DFT results

According to r2SCAN+rVV10, the reaction Ge2H6(g) → Ge2H5* + H* (dissociative adsorption) at two neighbouring rebonded atoms at a step's foot (bare Si and bare Si) on 2×1-reconstructed Si(001) with rebonded SB steps, otherwise H-terminated (lateral cell area of 4.73 nm²) (remark: the saddle may be that of another motion) has a ZPE correction to the activation barrier, relative to the adsorbed state of -0.01 eV and a ZPE contribution to the saddle-point energy relative to the separated reactants of -0.02 eV.
At the r2SCAN+rVV10 level, the ligand transfer F* + SiCl2(CH3)2 → Cl* + SiFCl(CH3)2, which hands Cl to a top Si atom (originally bonded to 3 O and 1 F) on crystalline SiO2 in the α-cristobalite form, (101) face, with 4.9 F atoms/nm² (A = 1.63 nm² per surface cell) shows a ZPE correction to the activation energy from the adsorbed state of -0.01 eV, a change in zero-point energy from the separated reactants to the transition state of 0.01 eV, a zero-point energy correction to the pre-reaction adsorption energy of 0.02 eV and a reaction ZPE change, ΔZPE_rxn (separated products minus separated reactants) of -0.01 eV.
According to r2SCAN+rVV10, the reaction C2H5* → H* + C2H4(g) (β-hydride elimination; the group's β H atom goes to a surface Ge atom that is two bonds from its site) at the two atoms of one dimer (Ge-C2H5 and Ge-H) on Ge monolayer on Si(001)-(2×1), bare except at the reaction site (lateral cell area of 2.36 nm²) has a ZPE contribution to the activation energy of -0.18 eV.